| Compound | Symmetry | Case | Functional | Remark | Nearest-neighbour Al–Se distance, charge state +3 [Å] | Nearest-neighbour Al–Se distance, charge state +1 [Å] |
|---|---|---|---|---|---|---|
| wurtzite CdSe | P6_3mc | aluminum interstitial (Al_i) | HSE | the guest may have taken a host atom's site; this charge state isn't settled | 2.39 | 2.42 |